Simulation summary

TiAsPO6F2 (P3m1)
functional: SevenNet-l3i5+D3(BJ) (machine-learned potential)
remark: doubtful: the cell and its end members may not have kept one structure
TiP2O6F2–TiAs2O6F2 mixing energy (P-3m1 endmembers as reference): 7.618 meV per atom